Computed values

crystal; symmetry; theory; net magnetic moment [μB per atom]
B82-Zr2Al; P63/mmc; r2SCAN meta-GGA; 0.0